Simulation summary

## cubic perovskite strontium titanate, Co substitutional on Sr
DFT (r2SCAN) results
minimum Co–O interatomic distance in charge state +3: 1.77 Å
off-centre displacement of the Co atom at charge +3: 1.18 Å
minimum Co–O interatomic distance in charge state 0: 2.05 Å
off-centre displacement of the Co atom at charge 0: 0.97 Å
minimum Co–O interatomic distance in charge state -1: 2.06 Å
off-centre displacement of the Co atom at charge -1: 1.05 Å

## ordered Hf$_{0.5}$Zr$_{0.5}$O$_2$ in P$\bar{1}$, no. 2, Co substitutional on Zr, an ordered alloy
DFT (r2SCAN) results
minimum Co–O interatomic distance in charge state +1: 1.74 Å
off-centre displacement of the Co atom at charge +1: 0.36 Å
minimum Co–O interatomic distance in charge state -3: 1.99 Å
off-centre displacement of the Co atom at charge -3: 0.43 Å